Simulation summary

near-interface C vacancy at nitrided SiO2 on the polar faces of 4H-SiC, 3.2 Å into the 4H-SiC from interface 2, the C face, (000-1), of 4H-SiC against nitrided SiO2, at a site bonded to 4 Si; TASK (remark: one site in one model; includes a wider rearrangement of the stack; the carrier is trapped on other atoms nearby; involves a charge that breaks a bond of the interface's own; the same calculation in HSE06 missed its lab check); +1/0 trap level above the valence band edge of 4H-SiC: 0.86 eV; 0/-1 trap level above the valence band edge of 4H-SiC: 2.29 eV